{"compound": "α-cristobalite SiO2(101) surface with 4.9 single silanol groups per nm²", "system": "band of the O-H stretch of OH bonded to Hf and Si (one mode per cell) at the reacting site before the step Hf-O-H* + HfCl4 → Hf-O-HfCl3* + HCl (earlier: HfCl4 binds at O-H and loses Cl as HCl, then H2O replaces the grafted group's Cl with OH, releasing HCl (three times)), slab model with a cell area of 1.6 nm²", "method": "r2SCAN+rVV10", "remark": "not checked against measurements", "infrared intensity (per cell, field normal to the surface) [km/mol]": 14}
{"compound": "clean (2 × 1) Si(001) surface", "system": "band of the umbrella of SnH3 bonded to Si (one mode per cell) at the reacting site after the step SnH4(g) → SnH3* + H* (at the two atoms of one dimer (bare Si and bare Si)), slab model with a cell area of 2.4 nm²", "method": "PBEsol", "remark": "not checked against measurements; the product may have lower forms", "infrared intensity (per cell, field normal to the surface) [km/mol]": 98}